At the r²SCAN+rVV10 level, Li17Ag3Sn6 (space group P31m) shows a magnetization M of 0.00 μ_B/atom.

According to optB86b-vdW, SnTe5 (space group P2/m) has a magnetization M of 0.00 μ_B/atom.

At the r²SCAN+rVV10 level, Sr2TeS (space group P4/mmm) shows a magnetization M of 0.00 μ_B/atom.

According to r²SCAN+U, Ca16Cr15MoO48 (space group P-1) (remark: the magnetic order is undecided) has a magnetization M of 0.05 μ_B/atom.

At the r²SCAN level, HfFe6Ga6 (space group Immm) shows a magnetization M of 1.07 μ_B/atom.

At the r²SCAN level, Cr2Co21B6 (space group Fm-3m) shows a magnetization M of 0.82 μ_B/atom.

According to r²SCANh, Sr7Cu16VSi8Se32 (space group P1) (remark: the magnetic order is undecided) has a magnetization M of 0.05 μ_B/atom.

At the r²SCAN+rVV10 level, Cu(CO)(HSO4) (space group P21/c) shows a magnetization M of 0.00 μ_B/atom.